Calculated properties

When Y6BiSb5 in C2/m is calculated with r2SCAN+rVV10, the minimum Y–Sb interatomic distance is 3.08 Å and the minimum Y–Bi interatomic distance is 3.13 Å. We ran r2SCAN+rVV10 on C9H20Cl4N4O2Si in P21 and found that its minimum H–C interatomic distance is 1.08 Å, its minimum N–C interatomic distance is 1.28 Å, its minimum C–O interatomic distance is 1.31 Å, its shortest N–N distance is 1.46 Å, its minimum Si–O interatomic distance is 1.73 Å and its minimum C–Cl interatomic distance is 1.77 Å. When Ba3AmRu2O9 in P63/mmc is calculated with r²SCAN, the minimum Ru–O interatomic distance is 1.94 Å, the minimum Am–O interatomic distance is 2.23 Å and the minimum Ba–O interatomic distance is 2.83 Å. When Ti2Ir3Zn2 in C2/m is calculated with r²SCAN, the shortest Zn–Zn distance is 2.51 Å, the minimum Ti–Ir interatomic distance is 2.56 Å and the minimum Ir–Zn interatomic distance is 2.57 Å.